trigonal Nb2Ni4Zn3 in P-3m1, trigonal; r²SCAN; product of resistivity and electron mean free path along the least favourable axis: 13.7 ×10⁻¹⁶ Ω m²
Ti6Co5Pd in Immm; r²SCAN; product of resistivity and electron mean free path along the least favourable axis: 13.5 ×10⁻¹⁶ Ω m²; spin polarization P of the electric current: 38 %
orthorhombic SrPd6In6 in Immm, orthorhombic; r²SCAN; product of resistivity and electron mean free path along the least favourable axis: 22.0 ×10⁻¹⁶ Ω m²
hexagonal BaAu2Al in P63/mmc, hexagonal; r²SCAN; product of resistivity and electron mean free path along the least favourable axis: 59.1 ×10⁻¹⁶ Ω m²
tetragonal Sc2FePt9 in P4/mmm, tetragonal; r²SCAN; product of resistivity and electron mean free path along the least favourable axis: 17.2 ×10⁻¹⁶ Ω m²; spin polarization P of the electric current: 17 %
rhombohedral La8P3S5 in R-3m, rhombohedral; r²SCAN+rVV10; product of resistivity and electron mean free path along the least favourable axis: 19.4 ×10⁻¹⁶ Ω m²
orthorhombic PtSbTe in Pmn21, orthorhombic; r²SCAN+rVV10; product of resistivity and electron mean free path along the least favourable axis: 17.6 ×10⁻¹⁶ Ω m²
tetragonal Rh2ZrAl in P4/mmm, tetragonal; r²SCAN; product of resistivity and electron mean free path along the least favourable axis: 12.4 ×10⁻¹⁶ Ω m²